Calculated properties

Y2MgRu (Pnma), 99Ru Mössbauer spectrum by r2SCAN → isomer shift against Ru metal (Ru) 0.30 mm/s, quadrupole coupling (Ru) -0.60 mm/s, field gradient Vzz (Ru) -7.80 ×10²¹ V/m², field gradient's asymmetry (Ru) 0.03
AgZnRuF6 (P-31c), 99Ru Mössbauer spectrum by r2SCAN → isomer shift against Ru metal (Ru) -0.77 mm/s, quadrupole coupling (Ru) 1.39 mm/s, field gradient Vzz (Ru) 18.0 ×10²¹ V/m², field gradient's asymmetry (Ru) 0.00